Calculated properties

charge-neutral 180° domain wall in single-layer PbSnS2 of the SnS type, Sn and S above and Pb and S below, starting geometry with the wall between two rows, 2 walls in 10 unit cells by DFT-LDA (remark: not checked against measurements; the walls overlap; the wall may be at a saddle, and functionals differ widely) → σ_DW (negative if stripe domains are more stable) 1.61 meV/Å, polar displacement ratio u_max/u_0 (peak between walls over uniform layer) 0.37
uncharged 180° domain wall in an NbOI2-type monolayer of NbOClBr (Cl and Br on alternate bridges, with the metals paired across Cl), started between two pairs of chains, two walls per 2 cells by r2SCAN+rVV10 (remark: not checked against measurements; the wall may be at a saddle, and functionals differ widely) → σ_DW (negative if stripe domains are more stable) 0.16 meV/Å, polar displacement ratio u_max/u_0 (peak between walls over uniform layer) 0.99